compound & system & functional & remark & reactant E_ad (negative for exothermic adsorption) [eV] & energy of the separated products relative to the separated reactants [eV] & ΔE (separated reactants → adsorbed products, before desorption) [eV] & ΔE_des (gaseous product) [eV] \\
\hline
α-cristobalite SiO2(101) at a hydroxyl coverage of 4.9 nm⁻² (one OH per silanol Si) & reaction O-Si(SiCl3)Cl2* + H2 → O-SiH(SiCl3)Cl* + HCl (co-reactant's ligand exchange; following O-H* + Si2Cl6 → O-Si(SiCl3)Cl2* + HCl; the grafted Si is bonded to one O of the surface; SiCl3 = trichlorosilyl), 1.63 nm² supercell & RPBE//r²SCAN+rVV10 & not checked against measurements & 0.06 & 0.81 & 0.96 & -0.15 \\